DFT results

a-Al₂O₃ with a surface OH coverage of 7.2 per nm², reaction O-H* + HfCpCl3 → O-Hf(C5H5)Cl2* + HCl (HfCpCl3 = trichloro(cyclopentadienyl)hafnium), 1.11 nm² periodic slab, gas held at 10 Pa by transition-state theory on ωB97M-V//r²SCAN+rVV10 (remark: r2SCAN+rVV10 missed its lab check on sticking probabilities; a higher saddle may lie on the way; a lower path may exist; includes a surface proton's move; one patch of a glass that a learned potential made; other bonds change too; the slab has a lower form; with estimated vibrations) -> Arrhenius activation energy of the reaction from the adsorbed state (250 °C) 1.03 eV, log10 of the rate constant of the reaction from the adsorbed state in s⁻¹ (250 °C) 3.6
a-SiO₂ with a surface OH coverage of 4.1 per nm², reaction O-[C5H13O2Si]* + Hf(MeCp)2Me(OMe) → O-Hf(MeCp)2(OMe)* + [C5H13O2Si]Me (Hf(MeCp)2Me(OMe) = methoxo(methyl)bis(methylcyclopentadienyl)hafnium) at a full inhibitor layer of trimethoxy(propyl)silane (bound by Si(nPr)(OMe)3 + H* → SiC5H13O2* + CH4O; 2.8 per nm²), 1.45 nm² periodic slab, gas held at 10 Pa by transition-state theory on optB88-vdW//r²SCAN+rVV10 (remark: not checked against measurements; from a constrained structure, not a true saddle; one patch of a glass that a learned potential made; the slab has a lower form; with estimated vibrations) -> Arrhenius activation energy of the reaction from the adsorbed state (250 °C) 3.88 eV, log10 of the rate constant of the reaction from the adsorbed state in s⁻¹ (250 °C) -26.2, log10 of the reaction probability per collision (250 °C) -36.5
bare W(110), reaction [C2H5O]* + Mo(NtBu)2(NMe2)2 → NMe2* + [C2H5O]Mo(NtBu)2(NMe2) (Mo(NtBu)2(NMe2)2 = bis(tert-butylimido)bis(dimethylamido)molybdenum) at a full inhibitor layer of ethanol (bound by EtOH → C2H5O* + ½ H2; 6.7 per nm²), 1.48 nm² cell, gas at 10 Pa by transition-state theory on optB88-vdW//r²SCAN+rVV10 (remark: not checked against measurements; a higher saddle may lie on the way; an inhibitor lifts off the surface, over an unknown barrier; from a constrained structure, not a true saddle; with estimated vibrations) -> Arrhenius activation energy of the reaction from the adsorbed state (250 °C) 2.76 eV, log10 of the rate constant of the reaction from the adsorbed state in s⁻¹ (250 °C) -17.3, log10 of the reverse rate constant in s⁻¹ (250 °C) -3.9, log10 of the reaction probability per collision (250 °C) -27.8
bare TiN(100), reaction [C4H7O]* + Ru(EtCp)(dmpd) → dmpd* + [C4H7O]Ru(EtCp)* (Ru(EtCp)(dmpd) = (2,4-dimethylpentadienyl)(ethylcyclopentadienyl)ruthenium) at a full inhibitor layer of butanal (bound by butanal → C4H7O* + ½ H2; 5.6 per nm²), less one molecule per cell,, 1.78 nm² cell, gas at 10 Pa by transition-state theory on r²SCAN+rVV10 (remark: not checked against measurements; a structure isn't fully relaxed; from a constrained structure, not a true saddle; with estimated vibrations) -> Arrhenius activation energy of the reaction from the adsorbed state (250 °C) 4.83 eV, log10 of the prefactor of the reaction from the adsorbed state in s⁻¹ (250 °C) 13.6, log10 of the rate constant of the reaction from the adsorbed state in s⁻¹ (250 °C) -33.0, log10 of the reaction probability per collision (250 °C) -45.3
a-Si₃N₄ with an areal density of 4.3 per nm² for NH₂ and 4.3 per nm² for NH, reaction [C8H17O3P]H* + RuO4 → [C8H17O3P]ORuO2(OH)* at a full inhibitor layer of octylphosphonic acid (bound by OctPO3H2 + NH2* → PC8H18O3* + NH3; 4.3 per nm²), 1.16 nm² periodic slab, gas held at 10 Pa by transition-state theory on optB88-vdW//r²SCAN+rVV10 (remark: not checked against measurements; its edge-sharing tetrahedra may be unusually reactive; one patch of a glass that a learned potential made; the slab has a lower form; with estimated vibrations) -> Arrhenius activation energy of the reaction from the adsorbed state (250 °C) 0.92 eV, log10 of the rate constant of the reaction from the adsorbed state in s⁻¹ (250 °C) 3.4, log10 of the reverse rate constant in s⁻¹ (250 °C) -4.9, log10 of the reaction probability per collision (250 °C) -8.4
clean Cu(111) surface, reaction SiMe2(tBu)(NMe2) → C8H20NSi* + H* (by C-H scission; SiMe2(tBu)(NMe2) = (tert-butyl)(dimethylamino)dimethylsilane), 0.88 nm² periodic slab, gas held at 10 Pa by transition-state theory on rev-vdW-DF2//r²SCAN+rVV10 (remark: this method missed its lab check on sticking probabilities) -> Arrhenius activation energy of the reaction from the adsorbed state (250 °C) 0.82 eV, log10 of the rate constant of the reaction from the adsorbed state in s⁻¹ (250 °C) 3.8, log10 of the reverse rate constant in s⁻¹ (250 °C) 11.9, log10 of the reaction probability per collision (250 °C) -7.5
bare Ru(0001), reaction SiMe3(NHSiMe3) → C6H18NSi2* + H* (by C-H scission; SiMe3(NHSiMe3) = hexamethyldisilazane), 1.01 nm² cell, gas at 10 Pa by transition-state theory on optB88-vdW//r²SCAN+rVV10 (remark: r2SCAN+rVV10 missed its lab check on sticking probabilities; with estimated vibrations) -> Arrhenius activation energy of the reaction from the adsorbed state (250 °C) 0.49 eV, log10 of the rate constant of the reaction from the adsorbed state in s⁻¹ (250 °C) 5.9, log10 of the reverse rate constant in s⁻¹ (250 °C) 0.5, log10 of the reaction probability per collision (250 °C) -3.4
a-HfO₂ with a surface OH coverage of 6.7 per nm², reaction C5H13O2Si* + H2 → C5H14O2Si + H* at a full inhibitor layer of trimethoxy(propyl)silane (bound by Si(nPr)(OMe)3 + H* → SiC5H13O2* + CH4O; 2.5 per nm²), 1.19 nm² periodic slab, gas held at 10 Pa by transition-state theory on ωB97M-V//r²SCAN+rVV10 (remark: r2SCAN+rVV10 missed its lab check on layers' densities and losses; a higher saddle may lie on the way; one patch of a glass that a learned potential made; the reference surface relaxed to a lower form) -> Arrhenius activation energy of the reaction from the adsorbed state (250 °C) 2.07 eV, log10 of the rate constant of the reaction from the adsorbed state in s⁻¹ (250 °C) -11.6, log10 of the reverse rate constant in s⁻¹ (250 °C) 8.7, log10 of the reaction probability per collision (250 °C) -23.5